Simulation summary

[PBEsol] Zr2CN [P3m1], on the lattice of Ti2CN: resistivity at 300 K = 8 μΩ cm
[PBEsol] B6TaZr2 [No. 191]: resistivity at 300 K = 6 μΩ cm
[PBEsol] hexagonal MoP, (11-20) plane strained biaxially by -2%: resistivity at 300 K = 10 μΩ cm
[r2SCAN] ZrNi4Ag [F-43m]: resistivity at 300 K = 12 μΩ cm
[r2SCAN] Ta2VW [No. 123]: resistivity at 300 K = 14 μΩ cm
[PBEsol] YNiCuZn [R3m]: resistivity at 300 K = 14 μΩ cm
[r2SCAN] Ag2In [No. 160]: resistivity at 300 K = 8 μΩ cm
[r2SCAN] MoSiTa2 [No. 40] (remark: doubtful): resistivity at 300 K = 89 μΩ cm
[r2SCAN] AgZn2Al [Pmmn]: resistivity at 300 K = 9 μΩ cm
[PBEsol] CaCu2GaSi [No. 107]: resistivity at 300 K = 15 μΩ cm
[r2SCAN] SnTi2Zn [No. 119]: resistivity at 300 K = 55 μΩ cm
[r2SCAN] LuO [P63/mmc]: resistivity at 300 K = 39 μΩ cm
[PBEsol] TiTa2Nb3N6 [P3m1]: resistivity at 300 K = 38 μΩ cm
[r2SCAN] CaCuIr [No. 74], in the unit cell of CaIrPd: resistivity at 300 K = 49 μΩ cm
[PBEsol] TaHf2AlB8 [P6/mmm], on the lattice of TaNb2AlB8: resistivity at 300 K = 11 μΩ cm
[PBEsol] NiRhScZn [No. 216]: resistivity at 300 K = 22 μΩ cm